First-principles data

Q: What does DFT-r2SCAN give for CuWO3 [P-1]?
A: The average volume per atom is 13.4 A^3/atom.

Q: What does r2SCAN+rVV10 give for MnNi2 [Immm]?
A: The maximum magnetic moment on an individual atom is 3.46 Bohr magnetons, the μ_0M_s is 0.00 T and the magnitude of the spin polarisation P at the Fermi energy is 0.00 %.

Task: estimate the DFT-r2SCAN result for La5Cu4GaAl15 [I4mm].
Answer: ΔHf -0.51 eV atom⁻¹

Task: estimate the DFT-HSE06 result for SrCa2In2N4 [P21/m].
Answer: theoretical energy band gap 0.00 eV

Task: estimate the DFT-r2SCAN result for Cd3NiCr8S16 [Cc].
Answer: theoretical energy band gap 0.59 eV

Task: estimate the DFT-r2SCAN result for a (01-13)-oriented Pr5GdO8 surface [P3m1] (remark: may be polar).
Answer: surface energy per unit area 0.83 J/m2

Q: What does r2SCAN+U give for NaNiMn12Fe3W6O36 [P1]?
A: The density is 6.34 g cm⁻³ and the energy relative to competing phases is 71 meV/atom.

Q: What does DFT-r2SCAN give for SrAu5Al2As [P4/mmm]?
A: The average volume per atom is 23.1 A^3/atom.